{"compound": "Bi1 I1 S1", "space_group": "P21/m", "method": "HSE06+D3", "mean distance d_avg of the 3 nearest atoms from the I site [angstrom]": 3.269}